When TiMoReS6 (Cm) (at 1.5 GPa) is calculated with LDA, the density of states within about 0.2 eV of the Fermi level is 0.200 states/eV per atom. When ordered ZnS0.625Te0.375 (P3m1, no. 156) is calculated with Stillinger-Weber (force field), the bulk modulus is 105 GPa. We ran HSE06 on Cs2AgAuTiS4 (C222, no. 21) (at p = 0.5 GPa) and found that its volume is 27.8 Å³/atom. When MgLa2Y (P4mm, no. 99) (-0.8% (001) biaxial strain) is calculated with WC, the density of states within about 0.2 eV of the Fermi level is 1.328 states/eV per atom and the mean Fermi velocity is 2.778 10⁵ m/s. When Li2HgSiSe3Te (Cm, no. 8) is calculated with HSE06, the hole mass (harmonic mean over directions) is 0.934 m_e. We ran vdW-DF-cx on NaTe (C2/m) (remark: doubtful: the gap is so narrow that the bands may be crossed or inverted) and found that its calculated band gap is 0.12 eV. When Cs3AuO (Pm-3m, no. 221) is calculated with HSE06 (remark: doubtful), the calculated band gap is 0.75 eV. We ran PBEsol on Sc2ZnIn (Fm-3m, no. 225) and found that its density of states within about 0.2 eV of the Fermi level is 0.797 states/eV per atom, its mean Fermi velocity is 2.623 10⁵ m/s, its Drude plasma energy (mean over directions) is 2.953 eV and its resistivity times mean free path, ρλ (mean over directions) is 17.49 10⁻¹⁶ Ω m². We ran r2SCAN on CsRbLi4F6 (Cmmm, no. 65) and found that its formation energy is -3.03 eV/atom. We ran PBEsol on Cu2NiSn (P4/mmm, no. 123) and found that its resistivity at 300 K is 8.7 μΩ cm. When Pb2Hg3Te5 (I-4m2, no. 119) is calculated with HLE16, the hole mass (harmonic mean over directions) is 0.532 m_e. We ran MS-PBEl on NbW3Si8 (Pmmm, no. 47) and found that its density of states within about 0.4 eV of the Fermi level is 0.215 states/eV per atom. We ran PBEsol on AgRu2 (P63/mmc, no. 194) and found that its density of states within about 0.2 eV of the Fermi level is 1.096 states/eV per atom, its Drude plasma energy (mean over directions) is 6.468 eV, its Drude plasma energy (in the basal plane) is 6.973 eV, its Drude plasma energy (along c) is 5.318 eV, its resistivity times mean free path, ρλ (mean over directions) is 5.890 10⁻¹⁶ Ω m² and its resistivity times mean free path, ρλ (in the basal plane) is 4.870 10⁻¹⁶ Ω m². When MgHg2Zn3Se6 (P3m1) is calculated with r2SCAN, the electron effective mass is 0.08 m_e. We ran TM on Ti2AlC MAX phase (P63/mmc) and found that its density of states within about 0.2 eV of the Fermi level is 0.359 states/eV per atom. When Nb3VAu2 (P1, no. 1) is calculated with r²SCAN+D3(BJ)-ATM+SOC, the density of states within about 0.4 eV of the Fermi level is 0.897 states/eV per atom.